- orthorhombic ThGe2 (space group Cmmm), barium atom occupying a thorium lattice site, Ba doping level: 25%: PBEsol mean density of states in a window of roughly ±0.4 eV centred on EF 0.506 states/eV per atom
- 3R-NbS2 (space group R3m), Cl substituting for S (site 1 of 2), 4.17% Cl: PBE+D3(BJ) (remark: doubtful) mean density of states in a window of roughly ±0.4 eV centred on EF 0.631 states/eV per atom
- cubic Ir4In5Ga3 (space group P-43m), tin atom occupying a gallium lattice site, 1 out of 6: PBEsol mean density of states in a window of roughly ±0.4 eV centred on EF 0.461 states/eV per atom
- hexagonal close-packed Al, neutral vacancy, periodic cell with 72 atoms: PW91 (remark: doubtful) mean density of states in a window of roughly ±0.4 eV centred on EF 0.475 states/eV per atom
- Li2CSe3 (space group P63/mcm), B substituting for C, 25% B: LAK (remark: doubtful) mean density of states in a window of roughly ±0.4 eV centred on EF 0.201 states/eV per atom
- orthorhombic CoNi3Si8 (space group Cmmm): PBE mean density of states in a window of roughly ±0.4 eV centred on EF 0.199 states/eV per atom
- tetragonal Ti2CuZnSi4 (space group P-4m2), tantalum atom occupying a titanium lattice site, Ta doping level: 12.5%: optB88-vdW mean density of states in a window of roughly ±0.4 eV centred on EF 0.229 states/eV per atom
- orthorhombic Si2CGe (space group Pmm2), neutral silicon-site vacancy (next to 2 C), periodic cell with 32 atoms: rev-vdW-DF2 mean density of states in a window of roughly ±0.4 eV centred on EF 0.197 states/eV per atom
- tetragonal Au3Cu (space group P4/mmm): LDA mean density of states in a window of roughly ±0.4 eV centred on EF 0.276 states/eV per atom
- In2NAs (space group P-4m2), Si substituting for As, 1 in 8: PBEsol mean density of states in a window of roughly ±0.4 eV centred on EF 0.242 states/eV per atom
- monoclinic SnGe9 (space group Cm), neutral germanium-site vacancy (site 2 of 9), periodic cell with 30 atoms: r2SCAN mean density of states in a window of roughly ±0.4 eV centred on EF 0.200 states/eV per atom
- rhombohedral In4Te3 (space group R-3m), neutral indium-on-tellurium antisite defect (site 2 of 2), periodic cell with 28 atoms: PBEsol mean density of states in a window of roughly ±0.4 eV centred on EF 0.406 states/eV per atom
- tetragonal CoPtAl2 (space group P4/mmm), palladium atom occupying a platinum lattice site, 1 out of 8: r2SCAN mean density of states in a window of roughly ±0.4 eV centred on EF 0.279 states/eV per atom, DOS spin polarization near EF 18.75 %, total spin moment per cell 7.047 Bohr magnetons, largest on-site spin moment 1.053 Bohr magnetons
- tetragonal CoCu2Al (space group P4mm): r2SCAN mean density of states in a window of roughly ±0.4 eV centred on EF 0.520 states/eV per atom, DOS spin polarization near EF -30.02 %, largest on-site spin moment 0.945 Bohr magnetons
- Hf2Mo2CN (space group Cmmm), S substituting for N, 1 in 4: LDA mean density of states in a window of roughly ±0.4 eV centred on EF 0.622 states/eV per atom
- monoclinic Mg6SbP2As (space group C2/m): PBE mean density of states in a window of roughly ±0.4 eV centred on EF 0.126 states/eV per atom
- orthorhombic Mg3ZnTe2Se2 (space group Cmmm): PBEsol mean density of states in a window of roughly ±0.4 eV centred on EF 0.160 states/eV per atom, mixing enthalpy with respect to Cmmm Mg3ZnTe4 and Cmmm Mg3ZnSe4 31.75 meV atom⁻¹
- CsCl-type RuSi (space group Pm-3m): PW91 mean density of states in a window of roughly ±0.4 eV centred on EF 0.147 states/eV per atom
- tetragonal VTaC2 (space group P4/mmm): PBEsol mean density of states in a window of roughly ±0.4 eV centred on EF 0.496 states/eV per atom
- NiSi (space group Pmmn), Al substituting for Si, 25% Al: PBE mean density of states in a window of roughly ±0.4 eV centred on EF 0.213 states/eV per atom
- triclinic Nb2Se3 (space group P-1), neutral native selenium interstitial, periodic cell with 30 atoms: GFN1-xTB (tight binding) mean density of states in a window of roughly ±0.4 eV centred on EF 1.104 states/eV per atom
- orthorhombic WHfS4 (space group Pmma): PBE+D3(BJ) mean density of states in a window of roughly ±0.4 eV centred on EF 0.491 states/eV per atom
- tetragonal ZrTaC2 (space group P4/mmm): PBE mean density of states in a window of roughly ±0.4 eV centred on EF 0.262 states/eV per atom
- orthorhombic Si3C (space group Pmn21), boron atom occupying a carbon lattice site, 1 out of 8: GFN1-xTB (tight binding) mean density of states in a window of roughly ±0.4 eV centred on EF 0.164 states/eV per atom
- tetragonal VIr3 (space group I4/mmm), neutral iridium-site vacancy (site 1 of 2), periodic cell with 32 atoms: r2SCAN mean density of states in a window of roughly ±0.4 eV centred on EF 0.800 states/eV per atom
- hexagonal TiNiCd (space group P-62m): PBEsol mean density of states in a window of roughly ±0.4 eV centred on EF 0.944 states/eV per atom
- cubic LaRu4P12 (space group Im-3), cobalt atom occupying a ruthenium lattice site, 1 out of 8: vdW-DF-C09 mean density of states in a window of roughly ±0.4 eV centred on EF 0.180 states/eV per atom
- monoclinic WSTe (space group Pm): PBE+D3(BJ) mean density of states in a window of roughly ±0.4 eV centred on EF 0.299 states/eV per atom
- hexagonal MnIrGe2 (space group P6/mmm): RPBE mean density of states in a window of roughly ±0.4 eV centred on EF 0.488 states/eV per atom, DOS spin polarization near EF -16.08 %, largest on-site spin moment 1.948 Bohr magnetons
- rhombohedral La2NP (space group R-3m): PBE mean density of states in a window of roughly ±0.4 eV centred on EF 0.163 states/eV per atom
- rhombohedral CdSnS3 (space group R32): PBE (remark: doubtful) mean density of states in a window of roughly ±0.4 eV centred on EF 0.029 states/eV per atom
- CoNiCu2Al6 (space group P3m1), Au substituting for Cu (next to 8 Al and 3 Co), 1 in 6: LDA mean density of states in a window of roughly ±0.4 eV centred on EF 0.236 states/eV per atom